Simulation summary

Calculations on triclinic O30Ti19 (P1, #1) with r2SCAN+U yield a hole effective mass along the a axis of 6.5 m_0.
Calculations on CdPuO4(OH)2 (P1) with r2SCAN meta-GGA yield an effective mass of holes in a direction inclined at 7° to [01−1] of 2.0 m_0 and an effective mass of holes in a direction inclined at 5° to [1−10] of 3.8 m_0.
Calculations on tetragonal CdCs2F6Pd (I4/mmm, #139) with r2SCAN meta-GGA yield a hole effective mass in the ab plane of 7.1 m_0 and an effective hole mass along the crystallographic c axis of 1.8 m_0.
With r2SCAN+rVV10, we obtain for triclinic C15H8O4 (P-1, #2) an effective mass of holes in a direction inclined at 18° to [1−10] of 7.3 m_0, a m_h at 12° to the (001) plane normal of 8.3 m_0 and an effective mass of holes in a direction inclined at 6° to [110] of 16 m_0.
With r2SCAN meta-GGA, we obtain for monoclinic BrGd3S8Si2 (C2/c, #15) a m_h at 3° to [100] of 0.97 m_0, an effective mass of holes in the b direction of 3.6 m_0 and a m_h at 3° to the (001) plane normal of 20 m_0.
Calculations on monoclinic Na5O10P3 (C2/c, #15) with r2SCAN meta-GGA yield a hole effective mass along the a axis of 11 m_0 and an effective mass of holes in the b direction of 25 m_0.
With r2SCAN meta-GGA, we obtain for Cu3NbSe2S2 (Cmm2) a hole effective mass along the a axis of 0.85 m_0, an effective mass of holes in the b direction of 0.91 m_0 and an effective hole mass along the crystallographic c axis of 0.95 m_0.
Calculations on BaZnCl4 (Pnna) with r2SCAN+rVV10 yield an effective hole mass along the crystallographic c axis of 2.0 m_0, an effective mass of holes in the b direction of 3.2 m_0 and a hole effective mass along the a axis of 5.8 m_0.
Calculations on orthorhombic Mo4O11Sm4 (Pbam, #55) with r2SCAN+U yield an effective hole mass along the crystallographic c axis of 18 m_0 and an effective mass of holes in the b direction of 30 m_0.
With r2SCAN meta-GGA, we obtain for Na2Nb4O7(SeO3)4 (P-1) a m_h at 4° to [100] of 1.4 m_0, a m_h at 4° to the (001) plane normal of 7.7 m_0 and an effective mass of holes at 8° to the b-axis of 29 m_0.
Calculations on rhombohedral Ba3Mn2O9Ru (R3m, #160) with r2SCAN+U yield a hole effective mass in the ab plane of 8.0 m_0 and an effective hole mass along the crystallographic c axis of 8.4 m_0.
Calculations on C12H22O2 (P21) with r2SCAN+rVV10 yield a hole effective mass along the a axis of 2.3 m_0 and an effective mass of holes in the b direction of 10 m_0.